DFT results

| Formula | Space group | Case | Functional | Remark | Result |
|---|---|---|---|---|---|
| Ta3PbS6 | P63/mcm | neutral Pb-on-S antisite, 40-atom cell | DFT-PBEsol | - | N(E) within ~0.4 eV of E_F 0.325 states/eV per atom |
| Sc6Sn2O | P-3m1, trigonal | - | DFT-HSE06 | - | N(E) within ~0.2 eV of E_F 0.828 states/eV per atom |
| Ti5Fe4Ga (101) | P4/mmm, tetragonal | film 5.7 angstroms in thickness | DFT-HSE06 | - | workfunction 3.65 eV |
| Hf4Co7Si6 | Im-3m, cubic | aluminum substitutional on cobalt (Al_Co) (6-fold site), sublattice concentration 1/14 | PBEsol+DMFT | - | largest local d moment surviving at long times in the paramagnet 0.165 Bohr magnetons; highest instantaneous on-site magnetic moment of the d electrons 1.415 Bohr magnetons |
| Ag4Cu3 (100) | C2/m, monoclinic | film 9.4 angstroms in thickness | r²SCAN+SOC | - | N(E) within ~0.2 eV of E_F 0.294 states/eV per atom |
| bismuth tellurochloride | P63mc, hexagonal | 2D sheet, 3-layer-thick film | rev-vdW-DF2 | doubtful: the gap is so narrow that the bands may be inverted | electron band mass 0.21 m0 |
| Ca2PbBr6 | - | sulfur substitutional on bromine (S_Br) (next to 1 Ca and 2 Pb) in a sheet, sublattice concentration 1/18 | DFT-HSE06 | - | conduction band minimum below the vacuum level 6.47 eV |
| PtNiCu2 | I4/mmm | - | DFT-PBEsol | - | N(E) within ~0.4 eV of E_F 1.377 states/eV per atom |
| La2ZnPtO6 | R-3, rhombohedral | neutral lanthanum monovacancy (V_La), 30-atom host supercell, chemical potentials taken from the elemental phases | r²SCAN+rVV10 | - | formation energy E_f 11.96 eV |
| Ti6CoGa2 | P-62m, hexagonal | - | r²SCAN+rVV10 | - | N(E) within ~0.4 eV of E_F 1.091 states/eV per atom |
| RhCo4 | R-3m | - | DFT-PBEsol | - | lattice parameter along the a axis 2.533 Å; c-axis length 30.41 Å; crystallographic density D_x 9.987 g/cm3; ⟨d_NN⟩ 2.451 Å; min. internuclear distance 2.430 Å |
| thorium disulfide (111) | Fm-3m, cubic | film 11.4 angstroms in thickness | PBEsol+SOC | - | surface energy γ 0.55 J m⁻² |
| PdAgF4 (001) | P21/c, monoclinic | film 8.4 angstroms in thickness | DFT-HSE06 | doubtful: a missing or small moment may come from starting with too little spin, or none | N(E) within ~0.2 eV of E_F 0.430 states/eV per atom |
| Co5Pt2 (001) | C2/m, monoclinic | film 11.4 angstroms in thickness | DFT-r2SCAN | doubtful: it includes the strain energy of another functional's geometry | surface energy γ 2.03 J m⁻² |
| MgSc2MoO6 | R3, rhombohedral | neutral molybdenum monovacancy (V_Mo), 40-atom host supercell, chemical potentials taken from the elemental phases | DFT-r2SCAN | - | formation energy E_f 1.60 eV |
| CaPtP (11-20) | P-6m2, hexagonal | film 22.1 angstroms in thickness | HISS | - | N(E) within ~0.2 eV of E_F 0.351 states/eV per atom |